Calculated properties

compound, space group, case, functional, remark, result
hexagonal Ti (titanium), "P6_3/mmc, #194", "suspended (10-10)-oriented film, 1.78 nm in thickness,, 14 atomic layers, both faces Ti-terminated and cut 0.85 Å above the next layer, 300 K, current along [0001]", RPBE on rescaled r2SCAN geometries, not checked against measurements; functionals differ widely on its moments, G_ball/W 11.7 G₀/nm; ballistic conductance per unit area 0.503 ×10¹⁵ S/m²; conductance per unit cross section relative to bulk in the ballistic limit 0.729; σ/σ_bulk (same constant τ) 0.488; G↑/(G↑ + G↓) in the ballistic limit (↑ = majority spin) 55 %
TiI4 at Al-terminated TiAl(110) (γ phase) precovered by 6.6 I per nm², -, 1.37 nm² cell, r2SCAN+rVV10//rev-vdW-DF2, the same calculation in rev-vdW-DF2 missed its lab check on clean surfaces; the surface itself rearranges; the energy of spin polarization is rev-vdW-DF2's; may include a further rebuilding of the surface; the slab's lower magnetic state isn't used; it binds differently on the clean surface, ΔE_ads relative to the clean surface (positive = weaker adsorption) 0.38 eV
surface reaction Ru(CH3C(CH)C(CH2)CH3)(CO)3(ads) → Ru(CO)3(ads) + CH3C(CH)C(CH2)CH3(ads) on RuAl(110) with mixed Al/Ru termination, -, -, rev-vdW-DF2, "this method missed its lab check; the barrier may be far too high, as the path may not begin at the reactant's lowest pose", activation energy from the adsorbed reactant 0.97 eV
amorphous In-Ga-Zn oxide (In:Ga:Zn = 3:2:1), -, "O atom (bonded to 3 In at 2.09 to 2.16 Å), defect-free, quenched sample 4", r²SCAN, such values missed their lab check; a learned potential made the glass, nuclear quadrupole coupling constant C_Q of ¹⁷O 3.09 MHz; ηQ 0.66
reactant complex of the gas-phase protolysis Ir(Me-amd)(CO)2 + CH3OH → Ir(CH3O)(CO)2 + HMe-amd, -, "singlet; HMe-amd: N,N'-dimethylacetamidine, Me-amd: N,N'-dimethylacetamidinate", ωB97M-V//ωB97X-D3(BJ), not checked against measurements, H − H(separated reactants) at 298 K -26.8 kJ mol⁻¹
interstitial H near the amorphous SiO2/β-Ga2O3(010) interface, -, "3.4 Å into the amorphous SiO2 from interface 1, bonded to 1 O at charge +1, bonded to 1 Si at charge -1", HISS, one site in one model; its depth differs with its charge; the same calculation in HSE06 missed its lab check, effective U for charge state 0 -3.13 eV
intermediate of the gas-phase ligand exchange CoCp2 + Al(CH3)3 → Co(CH3)Cp + Al(CH3)2Cp, -, "doublet, with both the old and the new bonds", ωB97X-D3(BJ), -, r(Al–C) for the bond made in the reaction 2.14 Å; Mayer bond index of the Al-C bond that the reaction creates 0.76
amorphous indium-gallium oxide (1:5 In:Ga), -, "O atom (bonded to 3 Ga; 3.77 Å from the defect) at interstitial H (charge -1; as a hydroxyl; nearest metals In at 2.5 Å, Ga at 2.6 Å, Ga at 2.6 Å, In at 3.0 Å and Ga at 3.2 Å)", HSE06 on r2SCAN geometries, "such values missed their lab check; a learned potential made the glass; metals trap two of the electrons, and in HSE06 such forms are almost never as stable as charge +1", nuclear quadrupole coupling constant C_Q of ¹⁷O 7.04 MHz
monoclinic hafnium dioxide, -, "N_O–Ta_Hf pair, charge -1, spin 1/2, on the O site with 4 Hf at a mean 2.20 Å, about C1 symmetry, nucleus: Ta with 6 O at 2.05 to 2.24 Å and 1 N at 2.12 Å, part of the defect and with the most spin", HSE, "transition-metal guests' couplings missed their lab check; much of the isotropic part may be the PAW potential's error; the PAW potential made test molecules' isotropic parts too large; the orbital term is left out, and may be large; the isotropic part lacks core polarization; in a test radical the isotropic part was over 25% off the all-electron value", principal ¹⁸¹Ta HFCC (lowest in magnitude) -352 MHz; ¹⁸¹Ta hyperfine matrix eigenvalue with the middle absolute value -411 MHz; ¹⁸¹Ta hyperfine tensor principal value of largest magnitude -582 MHz
wurtzite aluminium nitride, -, "Be_Al–Ge_Al pair, charge -1, spin 1/2, about Cs symmetry, nucleus: Al with 4 N at 1.89 to 1.91 Å, 2.94 Å from the atom with the most spin, mean of 2 alike, the higher in isotropic coupling's size of 2 such", HSE, this charge is never the stable one; the isotropic part lacks core polarization, ²⁷Al principal hyperfine constant Aii (smallest in magnitude) -6.10 MHz; intermediate-magnitude principal component of A(²⁷Al) -11.6 MHz; largest-magnitude principal component of A(²⁷Al) -11.7 MHz
cubic Al1 Sc1, "Pm-3m, #221", "suspended (111)-oriented film, 0.49 nm in thickness,, 5 atomic layers, both faces Al-terminated", r²SCAN, "partly reconstructed from the ideal cut; magnetic here, unlike the bulk, perhaps spuriously; functionals differ widely on its moments", "g(EF), electronic density of states per atom at the Fermi level 0.733 states/(eV atom)"
the W adatom on Si-terminated C11b WSi2(101), -, "ideal cut, lowest-energy termination", RPBE, the same calculation in r2SCAN missed its lab check on pure metals' adatoms; a lower path may exist; uses lower magnetic states in which it wasn't relaxed; this ideal face wouldn't be stable in equilibrium; may not be converged with the cell's size, "effective diffusion barrier across [010], formation energy plus migration barrier, stoichiometric crystal at 300 °C 3.96 eV"